DFT results

Fr6H2BrCl3 in Cm, biaxially strained by +3% in the (100) plane by r²SCAN → energy relative to the unstrained cell 2.801 meV/atom, mean in-plane stress, positive in tension 0.343 GPa
MgAl2GeN4 in I-42m, biaxially strained by +3% in the (100) plane, cell otherwise fixed by GGA-PBEsol → energy relative to the unstrained cell 23.17 meV/atom, mean in-plane stress, positive in tension 10.58 GPa
BaCu2S2 in I41/amd, biaxially strained by -1% in the (001) plane by GGA-PBEsol → energy relative to the unstrained cell 1.075 meV/atom, mean in-plane stress, positive in tension -0.736 GPa
Ti6IrBi in Pm-3, biaxially strained by +1% in the (001) plane by PET-OMat-S (machine-learned potential) → energy relative to the unstrained cell 2.506 meV/atom, mean in-plane stress, positive in tension 2.244 GPa
ZrTi2Pt3Si3 in P3m1, biaxially strained by +2% in the (0001) plane, cell otherwise fixed by GGA-PBEsol → energy relative to the unstrained cell 16.72 meV/atom, mean in-plane stress, positive in tension 7.393 GPa
TiSi3C4 in P3m1, +2.4% axial strain in the [1-100] direction by PET-OMat-S (machine-learned potential) → energy relative to the unstrained cell 7.187 meV/atom, uniaxial stress, positive in tension 8.493 GPa
TiNbAu in P4/nmm, +2.4% axial strain in the [100] direction by MACE-MPA-0 (machine-learned potential) → energy relative to the unstrained cell 3.449 meV/atom, uniaxial stress, positive in tension 2.638 GPa
Mg6SeTe5 in R3, biaxially strained by +3% in the (10-10) plane, cell otherwise fixed by r²SCAN → energy relative to the unstrained cell 15.23 meV/atom, mean in-plane stress, positive in tension 2.372 GPa
In2GaAsSb2 in P3m1, biaxially strained by +1.5% in the (0001) plane by rev-vdW-DF2 (remark: doubtful: the cell isn't fully relaxed) → energy relative to the unstrained cell 3.591 meV/atom, mean in-plane stress, positive in tension 1.270 GPa
bismuth oxyselenide in I4/mmm, +1% axial strain in the [100] direction by AM05 → energy relative to the unstrained cell 0.654 meV/atom, uniaxial stress, positive in tension 1.213 GPa
ScGaAl2N4 in Pmm2, biaxially strained by +3% in the (001) plane by vdW-DF2 → energy relative to the unstrained cell 13.58 meV/atom, mean in-plane stress, positive in tension 5.676 GPa
AlBN2 in R3m, +1.6% axial strain in the [0001] direction by DFT-LDA → energy relative to the unstrained cell 4.200 meV/atom, uniaxial stress, positive in tension 10.44 GPa
SrClBr in R-3m, biaxially strained by +1% in the (11-20) plane, cell otherwise fixed by GGA-PBEsol → energy relative to the unstrained cell 1.337 meV/atom, mean in-plane stress, positive in tension 0.694 GPa
NiO2F2 in P-1, +1.2% uniaxial strain along [010] by vdW-DF → energy relative to the unstrained cell 0.133 meV/atom, uniaxial stress, positive in tension 0.785 GPa
SrCuSeF in P4/nmm, +1% axial strain in the [110] direction by GGA-PBEsol → energy relative to the unstrained cell 0.352 meV/atom, uniaxial stress, positive in tension 0.639 GPa
A15 Ti3Pt, biaxially strained by -2% in the (111) plane by MEAM (force field) → energy relative to the unstrained cell 7.219 meV/atom, mean in-plane stress, positive in tension -3.662 GPa